LiMnSb (P4/nmm) by r2SCAN+rVV10 -> largest atomic moment 4.24 μB, magnetisation 0.00 T, size of the spin polarisation at Fermi level 0.0 %, lead of parallel spins over the best other order -183 meV per magnetic atom
RbVF4 (Cmcm) by r2SCAN+U -> largest atomic moment 1.51 μB, magnetisation 0.00 T, lead of parallel spins over the best other order -17 meV per magnetic atom
MnRuF7 (P3m1) by r2SCAN+U -> largest atomic moment 4.12 μB, magnetisation 0.16 T, lead of parallel spins over the best other order -62 meV per magnetic atom
Fe3IrP2 (Pmc21) by r2SCAN -> largest atomic moment 2.53 μB, magnetisation 0.00 T, size of the spin polarisation at Fermi level 0.0 %, lead of parallel spins over the best other order -5 meV per magnetic atom